DFT results

With optB88-vdW//rev-vdW-DF2, we obtain for the surface reaction SiH3CH3* → SiH2CH3* + H* over MnP-structured RhSi(011), Si-terminated, axes b < a < c, with a preadsorbed Cl density of 8.8 per nm² (surface cell area 1.58 nm²) (remark: the same calculation in rev-vdW-DF2 missed its lab check on clean surfaces' barriers) a reverse activation barrier from the separately adsorbed products of 0.92 eV and an energy of the transition state relative to the gas-phase reactant of -0.05 eV.